Simulation summary

Formula, Space group, Method, Remark, In2Ga4SeS5–Al2Ga4SeS5 mixing energy (Cm endmembers as reference) [meV/atom]
AlInGa4SeS5, Cm, PBE0-1/3, doubtful: it includes the strain energy of another functional's geometry, -1.566